{"formula": "reaction Ni(Cp)* + H* → Ni* + CpH* on Ni/Si-terminated NiSi(010) (axes b < a < c)", "xc": "rev-vdW-DF2", "remark": "this method missed its lab check; the surface itself rearranges; the saddle is only one stage's, and another may be higher; DFT didn't follow the whole path", "activation barrier from the separately adsorbed reactants [eV]": 0.87}